| Compound | System | Functional | Mean Mo–O_phosphoryl distance [Å] | Mean Mo=O distance [Å] | Average Mo–OH₂ bond length [Å] | no. of H-bonds donated to outer H₂O | Number of HOH···solute hydrogen bonds from the outer waters |
|---|---|---|---|---|---|---|---|
| aqueous [MoO2(H2PO4)2(H2O)2] | octahedral, singlet, ligand bound by 2 phosphoryl O, protonated at phosphoryl O ×4; ligand, in any protonation state: phosphate | B3LYP-D4/C-PCM with 12 explicit outer waters | 1.958 | 1.694 | 2.337 | 5 | 6 |